compound	symmetry	case	functional	work function Φ [eV]
ThZn4(100) slab	No. 139	8.4 Å slab	r2SCAN+SOC	4.01
IrRh3	-	thin film exposing the (111) face, thickness of about 11 Å, with substitution of the outermost Ir by Sb	r²SCAN	4.73
ZrV3C4	R-3m	(11-20) surface, 4.5 Å film	GGA-PBEsol	4.09
RuIr2Co2	-	(0001) film, about 10 Å thick (on the ordered crystal's own axes), with Cu for the outermost Ir	PBEsol+SOC	4.60
VP4	-	(001) film, about 8 Å thick, with As for the outermost P	MGGAC	5.23
Ag2In3Bi(110) slab	No. 42	4.9 Å slab	GGA-PBEsol	4.40
Zr6PdSe2(10-10) slab	No. 189	19.3 Å slab	r²SCAN	3.63
Ca2PdAu	-	thin film exposing the (010) face, thickness: approx. 9 Å, indexing: ordered cell	GGA-PBEsol	3.12